Computed values

initially clean Cu(110) surface with Cl at a coverage of 16.7 × 10¹⁴ cm⁻², recoil ejection of Cl from the surface, Cl atom 2.61 Å below the topmost atom, with 2 Cl-Cu bonds to the surface, 5.866 eV recoil along the outward surface normal, 0.72 nm² cell, 0 K, single trajectory / r²SCAN molecular dynamics / normal translational energy En of Cl at time 9.37 fs 5.37 eV / normal translational energy En of Cl at time 19.5 fs 4.81 eV / normal translational energy En of Cl at time 29.69 fs 4.56 eV / normal translational energy En of Cl at time 40.27 fs 4.02 eV / normal translational energy En of Cl at time 49.9 fs 3.40 eV / normal translational energy En of Cl at time 62.9 fs 2.67 eV